r2SCAN+rVV10 run on 4H-SiC (P63mc), started as P63mc (remark: doubtful: it includes the strain energy of another functional's geometry) finished: E_form = -0.36 eV atom⁻¹; vs observed: formation enthalpy -66.6 kJ/mol (4H)
DFT (PBEsol) run on TlLiNiF4 (I4mm) finished: E_form = -1.92 eV atom⁻¹
PBE+D3(BJ) run on SnSSe (P-3m1) finished: E_form = -0.45 eV atom⁻¹
MACE-MPA-0 (machine-learned potential) run on AgTiCo6C2 (P4/mmm) finished: E_form = -0.02 eV atom⁻¹
MACE-MPA-0 (machine-learned potential) run on ordered Ga0.5Al0.5 (R-3m) finished: E_form = 0.02 eV atom⁻¹
DFT (PBE) run on MoAl2 (Fm-3m) finished: E_form = 0.44 eV atom⁻¹
PET-OMat-S (machine-learned potential) run on TlGeI3 (P21/m) finished: E_form = -0.57 eV atom⁻¹
DFT (PBE) run on Ni4AuCuSn2 (Amm2) (remark: doubtful: it includes the strain energy of another functional's geometry) finished: E_form = -0.07 eV atom⁻¹
PET-OMat-S (machine-learned potential) run on ordered Ga0.5Al0.5P (P-4m2) finished: E_form = -0.52 eV atom⁻¹
DFT (PBE) run on CaPbSn2O6 (P4/mmm) (remark: doubtful: it includes the strain energy of another functional's geometry) finished: E_form = -1.58 eV atom⁻¹
TPSS run on ordered Mo0.5W0.5S1.5Se0.5 (P3m1) (remark: doubtful: it includes the strain energy of another functional's geometry) finished: E_form = -0.77 eV atom⁻¹
DFT (PBE) run on 4H-ZnS finished: E_form = -0.80 eV atom⁻¹; vs observed: ZnS (sphalerite, F-43m): formation enthalpy -205.98 kJ/mol (298.15 K)
DFT-LDA run on MoPtS4 (P2/m) finished: E_form = -0.59 eV atom⁻¹
PBE+D3(BJ) run on LiRu3S6 (P-3m1) finished: E_form = -0.50 eV atom⁻¹
DFT (PBEsol) run on PtAu2CoSi4 (Pm) finished: E_form = -0.31 eV atom⁻¹
SevenNet-l3i5 (machine-learned potential) run on LaBiAl2O6 (P4/mmm) finished: E_form = -2.66 eV atom⁻¹